lithium bichromate (space group Fdd2, No. 43); r2SCAN+rVV10; volume 12.2 Å³/atom
Sc3ZrNbSnB8Bi (space group P3m1, No. 156); DFT (r2SCAN); volume 12.9 Å³/atom